Computed values

Calculations on Cl-doped Mo(110)/bilayer graphene coincidence interface (one solute atom per 1.12 nm², matched at 16:22 surface cells, rotated by 6.2°, graphene strained by -0.1% and -2.6%) with r2SCAN+rVV10 (remark: the same calculation in r2SCAN missed its lab check; an idealized interface, with no sites tried inside the graphene; a lower, rearranged form isn't counted) yield a Rice-Wang change in the work of separation per solute atom (negative if embrittling) (solute on the graphene fracture surface) of 0.59 eV and a change in the work of separation per area (solute on the graphene fracture surface) of 0.08 J/m².